Simulation summary

Within r²SCAN, K2AgAuS2 (C2/m, monoclinic) is found to have a r2SCAN band gap before spin-orbit correction of 2.48 eV.
Within r²SCAN, C15H13ClN2O2S (P-1, triclinic) is found to have a r2SCAN band gap before spin-orbit correction of 2.36 eV.
Within r²SCAN, Al3AsSe3 (Cm, monoclinic) is found to have a r2SCAN band gap before spin-orbit correction of 1.58 eV.
KAgZrSeS2 (P21/m, monoclinic) was studied in r²SCAN, where its r2SCAN band gap before spin-orbit correction equals 0.61 eV.
Rb2Na2OsO6 (C2/m, monoclinic) was studied in r²SCAN, where its r2SCAN band gap before spin-orbit correction equals 1.62 eV.
Within r²SCAN, C24H20BRb (I-42m, tetragonal) is found to have a r2SCAN band gap before spin-orbit correction of 4.01 eV.
Na2C2 (I41/acd, tetragonal) was studied in r²SCAN, where its r2SCAN band gap before spin-orbit correction equals 3.70 eV.
Within r²SCAN, Tl4Pa3SbO12 (Im-3m) is found to have a r2SCAN band gap before spin-orbit correction of 2.44 eV.
Within r²SCAN, RbAgBe2F6 (C2/c) is found to have a r2SCAN band gap before spin-orbit correction of 3.71 eV.
Within r²SCAN, Ba3Sc2WO9 (P-3m1, trigonal) is found to have a r2SCAN band gap before spin-orbit correction of 2.90 eV.
C24H32N6O2S4 (P-1, triclinic) was studied in r²SCAN, where its r2SCAN band gap before spin-orbit correction equals 2.06 eV.
Within r²SCAN, C15H16O2S2 (P-1) is found to have a r2SCAN band gap before spin-orbit correction of 3.43 eV.
Ba2Bi2O2S3 (C2/m, monoclinic) was studied in r²SCAN, where its r2SCAN band gap before spin-orbit correction equals 1.90 eV.
C14H9IN4O2 (P21, monoclinic) was studied in r²SCAN, where its r2SCAN band gap before spin-orbit correction equals 1.85 eV.
Within r²SCAN, TlInGeF6 (P3m1, trigonal) is found to have a r2SCAN band gap before spin-orbit correction of 4.02 eV.
Ba3TiMoO8 (R3m) was studied in r²SCAN, where its r2SCAN band gap before spin-orbit correction equals 3.14 eV.
Within r²SCAN, LiNbSeS (P-3m1, trigonal) is found to have a r2SCAN band gap before spin-orbit correction of 0.72 eV.
Within r²SCAN, Ga3PSe3 (Pmn21) is found to have a r2SCAN band gap before spin-orbit correction of 1.16 eV.
K3PO4·7H2O (P21, monoclinic) was studied in r²SCAN, where its r2SCAN band gap before spin-orbit correction equals 5.19 eV.
ScPS4 (P21/c) was studied in r²SCAN, where its r2SCAN band gap before spin-orbit correction equals 2.04 eV.
C6H4Br2O2S (Cc, monoclinic) was studied in r²SCAN, where its r2SCAN band gap before spin-orbit correction equals 3.18 eV.
Within r²SCAN, Cs6AlAs3 (P21/m, monoclinic) is found to have a r2SCAN band gap before spin-orbit correction of 1.19 eV.
Ca4Se3Cl2 (C2/m, monoclinic) was studied in r²SCAN, where its r2SCAN band gap before spin-orbit correction equals 3.10 eV.
Ba5WN5 (C2/m, monoclinic) was studied in r²SCAN, where its r2SCAN band gap before spin-orbit correction equals 0.35 eV.
Sr4Sn2Se9 (Pbam, orthorhombic) was studied in r²SCAN, where its r2SCAN band gap before spin-orbit correction equals 1.10 eV.
Rb3Ac(AsO4)2 (P-3m1, trigonal) was studied in r²SCAN, where its r2SCAN band gap before spin-orbit correction equals 4.44 eV.
Within r²SCAN, ICl (P21/c, monoclinic) is found to have a r2SCAN band gap before spin-orbit correction of 1.58 eV.
Within r²SCAN, C13H10FNO (P-1, triclinic) is found to have a r2SCAN band gap before spin-orbit correction of 3.29 eV.
C20H30N4O10 (P-1, triclinic) was studied in r²SCAN, where its r2SCAN band gap before spin-orbit correction equals 3.68 eV.
Al2SnO4 (Ama2) was studied in r²SCAN, where its r2SCAN band gap before spin-orbit correction equals 4.06 eV.
Fr3Ca2H7 (I4/mmm) was studied in r²SCAN, where its r2SCAN band gap before spin-orbit correction equals 3.17 eV.
Within r²SCAN, ordered Sn0.5Ge0.5Te (R-3m, rhombohedral) is found to have a r2SCAN band gap before spin-orbit correction of 0.18 eV.